First-principles data

β-Ga2O3 (space group C2/m), complex of a C dopant on an O site and the Li interstitial, charge 0, spin 1/2, on the O site with 4 Ga at a mean 2.01 Å, about C1 symmetry, nucleus: C with 4 Ga at 1.92 to 2.23 Å and 1 Li at 2.17 Å, part of the defect and with the most spin by HSE06 (remark: this charge is never the stable one) -> smallest-magnitude principal value of the ¹³C hyperfine tensor -14.4 MHz, intermediate-magnitude principal value of the ¹³C hyperfine tensor -15.1 MHz, ¹³C hyperfine tensor eigenvalue with the largest absolute value 163 MHz, core spin-polarisation contribution to the ¹³C Fermi contact term -67.7 MHz